{"formula": "CH₃CH(CH₃)OH(ad) → CH₃C(CH₃)OH(ad) + H(ad) on Cp/Mo(110) (Cp precoverage 2.3 × 10¹⁴ cm⁻²)", "case": "cell cross-section 1.75 nm^2", "xc": "RPBE//rev-vdW-DF2", "remark": "the reactant is unbound in this method, so this means little", "intrinsic activation energy of the surface step, from the adsorbed reactant [eV]": 1.15}